IrMg6PdSr2 [Fm-3m] was studied in r²SCAN, where its mass density equals 3.92 g cm⁻³. Within r²SCAN+U, V3O4F2 [P21] is found to have a mass density of 4.44 g cm⁻³. Within r²SCAN, Ba2CaSr2 [Immm] is found to have a mass density of 2.86 g cm⁻³. CuSnAsSe3 [P21/m] was studied in r²SCAN, where its mass density equals 5.72 g cm⁻³.